DFT results

Formula & Case & Theory & Remark & Nuclear quadrupole coupling constant C_Q of ¹⁷O [MHz] \\
\hline
a-InGaZnO4 obtained at a quenching rate of 270 K ps⁻¹ & O atom (bonded to 2 Ga and 1 Zn; 3.45 Å from the defect) at an O vacancy holding one H (charge +1; as H on metal; the missing O was bonded to 2 In and 1 Zn; nearest metals Zn at 1.9 Å, In at 2.1 Å, In at 2.3 Å, Ga at 3.2 Å and Ga at 3.3 Å) & HSE06 on r2SCAN geometries & such values missed their lab check; a learned potential made the glass & 5.78 \\